According to r2SCAN, Ti3Cu5ZnIn [R3m] has a formation energy of -0.14 eV/atom.

According to r2SCAN, MgCoGa2 [I4/mmm] has a formation energy of 0.01 eV/atom.

At the HSE06 level, Nb3Ti6AgO20 [C2, monoclinic] shows a formation energy of -2.85 eV/atom.

According to r2SCAN, SrRuO3 [C2/c] has a formation energy of -2.04 eV/atom.

According to r2SCAN+U, K4Cu6O5 [P-62c] has a formation energy of -1.03 eV/atom.

According to r2SCAN+rVV10, Be2LiCsI3BrCl2 [P1, triclinic] has a formation energy of -1.40 eV/atom.

According to r2SCAN+rVV10, Ga2InOs [P-42_1m, tetragonal] has a formation energy of -0.20 eV/atom.

According to r2SCAN, Ni2Co3Fe3 [R-3m, rhombohedral] has a formation energy of -0.10 eV/atom.

According to rev-vdW-DF2, MoSiSe2S2 [P3m1, trigonal] has a formation energy of -0.64 eV/atom.

According to HSE06, Nb4Li3O7F [P6_3mc, hexagonal] has a formation energy of -2.47 eV/atom.

At the r2SCAN level, TiMgRb3Br9 [P6_322, hexagonal] shows a formation energy of -1.75 eV/atom.

At the r2SCAN+rVV10 level, AlGeTe [R-3m, rhombohedral] shows a formation energy of -0.33 eV/atom.

At the r2SCAN level, BeAlSiO3N [Pm] shows a formation energy of -2.63 eV/atom.

At the r2SCAN+D4 level, Lu2GeI2 [R-3m, rhombohedral] shows a formation energy of -1.33 eV/atom.

At the r2SCANh level, alpha-germanium telluride [R3m, rhombohedral] shows a formation energy of -0.02 eV/atom. In experiments on GeTe (R3m), the formation enthalpy is -7.8 kcal/mol (298 K).

At the PBEsol level, Fe2ThSi2 [I4/mmm, tetragonal] shows a formation energy of -0.76 eV/atom.

According to r2SCAN+rVV10, potassium auride (KAu) [Fm-3m, cubic] has a formation energy of -0.14 eV/atom.

At the r2SCAN level, Mo2ZrN4 [Cc, monoclinic] shows a formation energy of -1.09 eV/atom.

According to r2SCAN, Pt3Cs4S5 [R-3, rhombohedral] has a formation energy of -0.99 eV/atom.

According to r2SCAN+rVV10, Sn3Ag3Ge2P6 [I-43m, cubic] has a formation energy of -0.01 eV/atom.

According to r2SCAN, Cs2PbSnBi2 [P212121] has a formation energy of -0.38 eV/atom.

According to r2SCAN+U, Ag2Mg2FeAs3O12 [C2/c, monoclinic] has a formation energy of -1.71 eV/atom.

According to r2SCAN, TiFeSr2O6 [Fm-3m, cubic] has a formation energy of -2.84 eV/atom.

At the r2SCAN level, LiK8Te [P-3m1, trigonal] shows a formation energy of -0.36 eV/atom.